First-principles data

Calculations on MnCoP (P4/nmm, no. 129) with DFT-PBEsol yield a ΔH$_f$ of -0.64 eV per atom.
With DFT-PBEsol, we obtain for Ba$_8$LaYSe$_{10}$ (P4, no. 75) a V/N of 32.7 Å^3/atom.
Calculations on Ga$_4$BAs$_4$Sb (R3m, no. 160) with BLYP yield a density of states N(E) averaged over approximately E$_F$ ± 0.2 eV of 0.047 states/eV per atom.
Calculations on Sc$_2$Hg$_3$Sb$_4$ (P$\bar{4}$3m, no. 215) with DFT-PBEsol yield a V/N of 31.1 Å^3/atom.
With DFT-r2SCAN, we obtain for aluminate sodalite Sr$_4$Al$_6$O$_{12}$S a V/N of 17.4 Å^3/atom.
Calculations on Ba2ZrGeO6 (P4/mmm) with MS1 yield a directional harmonic mean hole mass ⟨1/m$_h$*⟩⁻¹ of 1.491 mₑ and a median optical excitation energy of 9.163 eV.
Calculations on Ba$_4$Sn$_2$Sb$_5$ (P2/m, no. 10) with HISS yield a density of states N(E) averaged over approximately E$_F$ ± 0.4 eV of 0.310 states/eV per atom.
Calculations on GaBiO$_4$ (Cmmm, no. 65) with DFT-PBEsol yield a polycrystalline shear modulus in the Voigt-Reuss-Hill approximation of 73.70 GPa, a Hill Young's modulus E$_H$ of 192.9 GPa, a ν (Hill average) of 0.309, a speed of sound (longitudinal, polycrystalline) of 5.778 km s⁻¹, a polycrystalline shear wave velocity of 3.038 km s⁻¹ and a Debye temperature derived from elastic moduli of 443.3 K.